DFT results

compound; case; functional; remark; isotropic HFCC (119Sn) of the atom with the largest spin population, charge state -1 [MHz]
near-interface Sn_Si in the Si4O5N2/Si(001) system; layer: amorphous Si4O5N2, distance from interface 2: 1.2 Å, bonded atoms: 1 N + 3 O; HSE06; "one site in one model; this method missed its lab check"; -12790.1